Simulation summary

Within r²SCAN, a neutral Ca vacancy in Ca2Pt3CuAl4 (space group P-4m2) (30-atom cell) is found to have a mean outward shift of the defect site's first shell of neighbours of -0.025 Å and a largest shift of a host atom of 0.178 Å.

The neutral Ba_In defect in Ba9In4N (space group P-1, no. 2) (supercell of 28 atoms) was studied in r²SCAN, where its mean outward shift of the defect site's first shell of neighbours equals 0.285 Å and its largest shift of a host atom equals 1.479 Å.

Within r²SCAN, the neutral V_Y defect in YNi4Al (space group Cmmm, no. 65) (supercell of 36 atoms) is found to have a mean outward shift of the defect site's first shell of neighbours of -0.036 Å and a largest shift of a host atom of 0.235 Å.

The neutral V_Pd defect (site 2 of 4) in Pd7Cu4In (space group P-1, no. 2) (supercell of 24 atoms) was studied in r²SCAN, where its mean outward shift of the defect site's first shell of neighbours equals -0.040 Å and its largest shift of a host atom equals 0.195 Å.

The neutral V_In defect (site 4 of 7) in In7As3Sb4 (space group Cm, no. 8) (supercell of 42 atoms) was studied in r²SCAN, where its mean outward shift of the defect site's first shell of neighbours equals -0.460 Å and its largest shift of a host atom equals 0.480 Å.

Within r²SCAN, the neutral V_Pd defect in Mg4IrPdGe2 (space group P-6m2, no. 187) (supercell of 32 atoms) is found to have a mean outward shift of the defect site's first shell of neighbours of -0.109 Å and a largest shift of a host atom of 0.109 Å.

Within r²SCAN, the neutral V_Ca defect in BaCaPt2Ga2 (space group P-3m1, no. 164) (supercell of 24 atoms) is found to have a mean outward shift of the defect site's first shell of neighbours of -0.149 Å and a largest shift of a host atom of 0.326 Å.

Within r²SCAN, the neutral Au_Zn defect in SrAuZn2Ga (space group I4mm, no. 107) (supercell of 25 atoms) is found to have a mean outward shift of the defect site's first shell of neighbours of 0.086 Å and a largest shift of a host atom of 0.161 Å.